DFT results

Compound  Space group  Case  Functional  Remark  S at carrier concentration 1e+18 cm⁻³ and T = 900 K [μV/K]  S at carrier concentration 1e+19 cm⁻³ and T = 900 K [μV/K]  S at carrier concentration 1e+20 cm⁻³ and T = 900 K [μV/K]  S at carrier concentration 1e+21 cm⁻³ and T = 900 K [μV/K]
ErAlGe  Cmcm  electrons  r2SCAN with spin–orbit coupling  The undoped crystal's own electrons and holes change the coefficient by 10 μV/K or more up to 10²¹ per cm³ at 300 K, up to 10²¹ at 600 K and up to 10²¹ at 900 K, and the second set's often at heavier doping and lower temperature too. Those values, of which some even have their sign reversed, hang on the overlap, and on giving electrons and holes the same relaxation time. r2SCAN can close a real gap  14  14  14  12